Simulation summary

compound, space group, case, functional, electronic density of states near the Fermi level (within about 0.2 eV) [states/eV per atom]
LaC8, P6/mmm, "(10-11) surface, 9.5 Å film", r²SCAN+SOC, 0.237
LaCuIn, P-62m, "(10-10) surface, 19.3 Å film", AM05, 0.760